compound & space group & functional & result \\
\hline
SmCuTeS & Pbca, no. 61 & r2SCAN shifted to the HSE06 gap & static refractive index n(0) 3.21; high-frequency relative permittivity 10.3; refractive index at 589 nm 3.65; long-wavelength birefringence 0.032; double refraction for 589 nm light 0.159; photon energy hν at the 1 per micron onset of direct absorption 0.94 eV \\
Na2TiPoO6 & R3 & r2SCAN shifted to the HSE06 gap & static refractive index n(0) 2.08; high-frequency relative permittivity 4.32; refractive index at 589 nm 2.20; long-wavelength birefringence 0.257; double refraction for 589 nm light 0.340; Abbe coefficient 9.5 \\
Ag2CuBr4 & I-42m, no. 121 & r2SCAN+rVV10 shifted to the HSE06 gap & static refractive index n(0) 2.22; high-frequency relative permittivity 4.91; refractive index at 589 nm 1.82; long-wavelength birefringence 0.255; double refraction for 589 nm light 0.060; photon energy hν at the 1 per micron onset of direct absorption 1.59 eV \\
K2LiGaAs2 & Cmce, no. 64 & r2SCAN shifted to the HSE06 gap & static refractive index n(0) 2.73; high-frequency relative permittivity 7.45; refractive index at 589 nm 3.27; long-wavelength birefringence 0.213; double refraction for 589 nm light 0.232; photon energy hν at the 1 per micron onset of direct absorption 1.69 eV \\
K2UAs2Se6 & P-1, no. 2 & r2SCAN+rVV10 shifted to the HSE06 gap & static refractive index n(0) 2.44; high-frequency relative permittivity 5.98; refractive index at 589 nm 2.62; long-wavelength birefringence 0.338; double refraction for 589 nm light 0.445; photon energy hν at the 1 per micron onset of direct absorption 2.33 eV \\
Gd6ZnSi2S14 & P3 & r2SCAN shifted to the HSE06 gap & static refractive index n(0) 2.55; high-frequency relative permittivity 6.51; refractive index at 589 nm 2.70; long-wavelength birefringence 0.009; double refraction for 589 nm light 0.013; Abbe coefficient 13 \\
Li2PbHgF8 & C2/m & r2SCAN shifted to the HSE06 gap & static refractive index n(0) 1.59; high-frequency relative permittivity 2.52; refractive index at 589 nm 1.61; long-wavelength birefringence 0.106; double refraction for 589 nm light 0.116; Abbe coefficient 36 \\
HfZr2Pt4Sb4 & I-42m, no. 121 & r2SCAN shifted to the HSE06 gap & static refractive index n(0) 3.85; high-frequency relative permittivity 14.8; refractive index at 589 nm 5.29; long-wavelength birefringence 0.048; double refraction for 589 nm light 0.124; photon energy hν at the 1 per micron onset of direct absorption 1.92 eV \\
Cs2Ag2MgBr6 & R-3m & r2SCAN+rVV10 shifted to the HSE06 gap & static refractive index n(0) 1.85; high-frequency relative permittivity 3.41; refractive index at 589 nm 1.90; long-wavelength birefringence 0.078; double refraction for 589 nm light 0.099; Abbe coefficient 20 \\
La2BiRhO6 & P21/c & r2SCAN shifted to the HSE06 gap with spin–orbit coupling & static refractive index n(0) 2.51; high-frequency relative permittivity 6.29; refractive index at 589 nm 2.73; long-wavelength birefringence 0.101; double refraction for 589 nm light 0.135; photon energy hν at the 1 per micron onset of direct absorption 2.61 eV \\
Sr2ZnO2Br2 & I4/mmm, no. 139 & r2SCAN+rVV10 shifted to the HSE06 gap & static refractive index n(0) 1.92; high-frequency relative permittivity 3.69; refractive index at 589 nm 1.96; long-wavelength birefringence 0.027; double refraction for 589 nm light 0.030; Abbe coefficient 37 \\
SrBiS2F & P4/nmm, no. 129 & r2SCAN shifted to the HSE06 gap with spin–orbit coupling & static refractive index n(0) 3.64; high-frequency relative permittivity 13.3; refractive index at 589 nm 3.90; long-wavelength birefringence 1.503; double refraction for 589 nm light 1.494; photon energy hν at the 1 per micron onset of direct absorption 0.71 eV \\
SrCaAsCl & R3m & r2SCAN+rVV10 shifted to the HSE06 gap & static refractive index n(0) 2.34; high-frequency relative permittivity 5.47; refractive index at 589 nm 2.74; long-wavelength birefringence 0.035; double refraction for 589 nm light 0.247; photon energy hν at the 1 per micron onset of direct absorption 2.18 eV \\
HgN3 & P21/c, no. 14 & r2SCAN+rVV10 shifted to the HSE06 gap & static refractive index n(0) 2.36; high-frequency relative permittivity 5.56; refractive index at 589 nm 2.54; long-wavelength birefringence 0.739; double refraction for 589 nm light 0.871; Abbe coefficient 9.3 \\
Cs3(AsF6)F & P4/mbm, no. 127 & r2SCAN shifted to the HSE06 gap & static refractive index n(0) 1.57; high-frequency relative permittivity 2.46; refractive index at 589 nm 1.48; long-wavelength birefringence 0.010; double refraction for 589 nm light 0.085; photon energy hν at the 1 per micron onset of direct absorption 1.91 eV \\
CaCoSi2O6 pyroxene & - & r2SCAN+U shifted to the HSE06 gap & static refractive index n(0) 1.72; high-frequency relative permittivity 2.95; refractive index at 589 nm 1.74; long-wavelength birefringence 0.031; double refraction for 589 nm light 0.032; Abbe coefficient 63 \\
Cs3Sc3ZrS8 & R-3m & r2SCAN+rVV10 shifted to the HSE06 gap & static refractive index n(0) 2.32; high-frequency relative permittivity 5.40; refractive index at 589 nm 2.50; long-wavelength birefringence 0.146; double refraction for 589 nm light 0.219; photon energy hν at the 1 per micron onset of direct absorption 2.72 eV \\
Li3Tl3PtO8 & R-3m & r2SCAN shifted to the HSE06 gap & static refractive index n(0) 2.33; high-frequency relative permittivity 5.41; refractive index at 589 nm 2.53; long-wavelength birefringence 0.268; double refraction for 589 nm light 0.371; photon energy hν at the 1 per micron onset of direct absorption 2.23 eV \\
SrIn2SnO6 & R3, no. 146 & r2SCAN shifted to the HSE06 gap & static refractive index n(0) 1.95; high-frequency relative permittivity 3.81; refractive index at 589 nm 2.00; long-wavelength birefringence 0.034; double refraction for 589 nm light 0.034; Abbe coefficient 24 \\
CsAuBr2F & I4/mmm, no. 139 & r2SCAN+rVV10 shifted to the HSE06 gap & static refractive index n(0) 4.97; high-frequency relative permittivity 24.7; long-wavelength birefringence 4.133; double refraction for 589 nm light 1.117; photon energy hν at the 1 per micron onset of direct absorption 0.45 eV; calculated E_onset − Eg 0.02 eV \\
KHfCl14 & P1 & r2SCAN+rVV10 shifted to the HSE06 gap & static refractive index n(0) 2.06; high-frequency relative permittivity 4.24; refractive index at 589 nm 1.91; long-wavelength birefringence 0.661; double refraction for 589 nm light 0.558; photon energy hν at the 1 per micron onset of direct absorption 1.21 eV \\
MnNb2O6 & Pbcn, no. 60 & r2SCAN+U shifted to the HSE06 gap & static refractive index n(0) 2.26; high-frequency relative permittivity 5.10; refractive index at 589 nm 2.35; long-wavelength birefringence 0.100; double refraction for 589 nm light 0.121; Abbe coefficient 18 \\
Sr2Fe2As2N & C2/m, no. 12 & r2SCAN shifted to the HSE06 gap & static refractive index n(0) 3.48; high-frequency relative permittivity 12.1; refractive index at 589 nm 3.89; long-wavelength birefringence 0.420; double refraction for 589 nm light 1.210; photon energy hν at the 1 per micron onset of direct absorption 1.32 eV \\
RbGeI3 & Pm-3m & r2SCAN+rVV10 shifted to the HSE06 gap & static refractive index n(0) 3.12; high-frequency relative permittivity 9.74; refractive index at 589 nm 3.31; photon energy hν at the 1 per micron onset of direct absorption 0.69 eV; calculated E_onset − Eg 0.06 eV; photon energy hν at the 10 per micron onset of direct absorption 1.53 eV \\
RuOsSb4 & P2/m, no. 10 & r2SCAN shifted to the HSE06 gap & static refractive index n(0) 4.16; high-frequency relative permittivity 17.3; refractive index at 589 nm 4.62; long-wavelength birefringence 0.663; double refraction for 589 nm light 0.846; photon energy hν at the 1 per micron onset of direct absorption 1.21 eV \\
Sr(ClO2)2 & Ccce & r2SCAN+rVV10 shifted to the HSE06 gap & static refractive index n(0) 1.75; high-frequency relative permittivity 3.06; refractive index at 589 nm 1.77; long-wavelength birefringence 0.101; double refraction for 589 nm light 0.108; Abbe coefficient 47 \\
SrBiAuTe3 & P21/m & r2SCAN+rVV10 shifted to the HSE06 gap & static refractive index n(0) 3.58; high-frequency relative permittivity 12.8; refractive index at 589 nm 4.82; long-wavelength birefringence 0.148; double refraction for 589 nm light 0.815; photon energy hν at the 1 per micron onset of direct absorption 1.62 eV \\
TlUSe2Cl & P21/m & r2SCAN+rVV10 shifted to the HSE06 gap & static refractive index n(0) 2.36; high-frequency relative permittivity 5.58; refractive index at 589 nm 2.53; long-wavelength birefringence 0.304; double refraction for 589 nm light 0.470; photon energy hν at the 1 per micron onset of direct absorption 2.47 eV \\
BaSm2Se4 & Pnma, no. 62 & r2SCAN+rVV10 shifted to the HSE06 gap & static refractive index n(0) 2.51; high-frequency relative permittivity 6.31; refractive index at 589 nm 2.71; long-wavelength birefringence 0.062; double refraction for 589 nm light 0.083; photon energy hν at the 1 per micron onset of direct absorption 2.74 eV \\
K2Ga2Se3 & C2/m, no. 12 & r2SCAN+rVV10 shifted to the HSE06 gap & static refractive index n(0) 2.34; high-frequency relative permittivity 5.48; refractive index at 589 nm 2.57; long-wavelength birefringence 0.047; double refraction for 589 nm light 0.130; photon energy hν at the 1 per micron onset of direct absorption 2.22 eV \\
In4Sn3O12 & P1, no. 1 & r2SCAN shifted to the HSE06 gap & static refractive index n(0) 2.01; high-frequency relative permittivity 4.03; refractive index at 589 nm 2.07; long-wavelength birefringence 0.005; double refraction for 589 nm light 0.005; Abbe coefficient 21 \\
Na3WF7 & Cm, no. 8 & r2SCAN+U shifted to the HSE06 gap & static refractive index n(0) 1.47; high-frequency relative permittivity 2.17; refractive index at 589 nm 1.48; long-wavelength birefringence 0.015; double refraction for 589 nm light 0.016; Abbe coefficient 58 \\